At the r²SCAN-D4//ωB97X-D3(BJ) level, the gas-phase dissociative electron attachment e⁻ + LaCl3(NHMe2) → LaCl2(NHMe2) + Cl⁻ (remark: not checked against measurements) shows an E_th (thermochemical, 0 K) of 2.01 eV. According to r²SCAN-D4//ωB97X-D3(BJ), the gas-phase dissociative electron attachment e⁻ + SiBr(OMe)2 → Si(OMe)2 + Br⁻ (remark: not checked against measurements) has an E_th (thermochemical, 0 K) of -0.94 eV. According to CCSD(T)//ωB97X-D3(BJ), the F⁻ + GeF₂(OH)⁺ ion-pair channel of gas-phase GeF₃(OH) under electron impact (remark: not checked against measurements) has an E_th (thermochemical, 0 K) of 11.29 eV. According to PBE0-D3(BJ)//ωB97X-D3(BJ), the loss of Br⁻ from MoBr₄ on gas-phase electron attachment to leave neutral MoBr₃ (remark: not checked against measurements) has an E_th (thermochemical, 0 K) of -0.37 eV.